Co$_7$W (P$\bar{6}$m2) by r²SCAN → formation energy per atom 0.16 eV atom⁻¹
CaCoP4O12 (C2/c) by r2SCAN+U → electric field gradient V$_{zz}$ at Ca -1.65 ×10²¹ V/m², EFG asymmetry (Ca) 0.91, Ca quadrupolar coupling constant C$_Q$ (absolute value) 1.63 MHz, highest-frequency Ca NQR line 0.318 MHz, electric field gradient V$_{zz}$ at Co 9.17 ×10²¹ V/m², EFG asymmetry (Co) 0.72